Calculated properties

## Sc6Pt2S (P21/c)
DFT (r2SCAN) results
volume: 21.2 Å³/atom

## Au4Zn2AlSn (R-3m)
DFT (r2SCAN) results
colour CIELAB (L*): 91
colour CIELAB (a*): 2
colour CIELAB (b*): 0.00
colour CIELAB (C*): 2

## orthorhombic Ca3Pt2Ge3 (Cmcm)
DFT (r2SCAN) results
mean Bader charge (Ca): 1.39 e
mean Bader charge (Pt): -1.38 e
mean Bader charge (Ge): -0.46 e

## cubic ordered Zr0.5Ti0.5W2 (F-43m)
DFT (r2SCAN) results
remark: metallic, and in good metals electrons carry most of the heat
electronic thermal conductivity by Wiedemann Franz at 300 K: 63 W/(m K)
bulk over shear modulus: 2.39
longitudinal sound speed: 5.07 km/s
transverse sound speed: 2.63 km/s
mean sound speed: 2.94 km/s
Debye temperature: 335 K
minimum lattice thermal conductivity: 0.84 W/(m K)

## tetragonal BaAu2O2 (I41/amd)
DFT (r2SCAN) results
mean Bader basin volume (Ba): 24.4 Å³
mean Bader basin volume (Au): 22.8 Å³
mean Bader basin volume (O): 12.9 Å³

## rhombohedral Sc4NiCu2Ga (R-3m)
DFT (r2SCAN) results
interband ε2 (3 eV): 10
interband ε2 (5 eV): 10

## triclinic CaCoP2O7 (P-1)
r2SCAN+U results
gap slope with pressure: -7.2 meV/GPa
calculated gap slope with log volume: 0.52 eV
calculated least direct gap slope with log volume: 0.42 eV
log moment slope with log volume: 0.00
hydrostatic bulk modulus: 72.2 GPa

## tetragonal Ti9NbZn2 (P4/mmm)
DFT (r2SCAN) results
mean Bader basin volume (Ti): 14.4 Å³
mean Bader basin volume (Nb): 26.9 Å³
mean Bader basin volume (Zn): 21.9 Å³

## YCuOS (Pmmn)
DFT (r2SCAN) results
formation energy: -2.21 eV/atom

## PaCoGeH (P-6m2)
DFT (r2SCAN) results
plasma frequency: 2.10 eV
rms Fermi velocity: 2.70 ×10⁵ m/s
resistivity times mean free path: 30.3 ×10⁻¹⁶ Ω m²
lowest plasma frequency: 1.73 eV
highest plasma frequency: 2.70 eV
resistivity times mean free path along best axis: 19.0 ×10⁻¹⁶ Ω m²

## monoclinic Pd2VTe4 (C2/m)
DFT (r2SCAN) results
plasma frequency: 3.12 eV
rms Fermi velocity: 4.00 ×10⁵ m/s
resistivity times mean free path: 22.0 ×10⁻¹⁶ Ω m²
lowest plasma frequency: 2.40 eV
highest plasma frequency: 3.75 eV
resistivity times mean free path along best axis: 16.2 ×10⁻¹⁶ Ω m²

## hexagonal SnTaTe2 (P-6m2)
r2SCAN+rVV10 results
field gradient Vzz (Sn): 11.1 ×10²¹ V/m²
field gradient's asymmetry (Sn): 0.00
field gradient Vzz (Ta): -14.1 ×10²¹ V/m²
field gradient's asymmetry (Ta): 0.00
quadrupole coupling size (Ta): 1078 MHz
highest NQR line (Ta): 231 MHz